Calculated properties

At the sX-LDA level, BaCu<sub>2</sub>HfSe<sub>4</sub> (barium copper hafnium selenide) (I222, No. 23) shows a calculated min. direct gap of 2.262 eV.
According to rev-vdW-DF2, Re<sub>V</sub> in A15 V<sub>3</sub>Ge (sublattice concentration 1/24) (remark: doubtful: it includes the strain energy of another functional's geometry) has a substitutional energy of -0.20 eV.